Calculated properties

Task: estimate the PBEsol result for Mg2V3O8 [#186] (remark: doubtful: the cells may differ in a second way, such as a distortion that only some of them made, so their differences needn't come from the stated change; without LO-TO splitting).
Answer: highest zone-center phonon frequency 777 cm⁻¹

Task: estimate the PET-OMAD-S (machine-learned potential) result for YAgCuSi2 [I-4m2] (remark: without LO-TO splitting).
Answer: highest zone-center phonon frequency 476 cm⁻¹